[WC] AIS (R-3m, rhombohedral) (remark: doubtful: it includes the strain energy of another functional's geometry): enthalpy of formation = -0.38 eV/atom
[HSE06+D3(BJ)] In3GaTe4I4 (P1): calculated energy gap = 1.74 eV
[DFT-r2SCAN] CdTiSeO6 (P312, trigonal): V/N = 11.5 Å3/atom
[DFT-HSE06] GdZnAsO (R-3m): hole conductivity effective mass (directional harmonic mean) = 0.286 m₀, maximum atom-resolved spin moment = 6.859 Bohr magnetons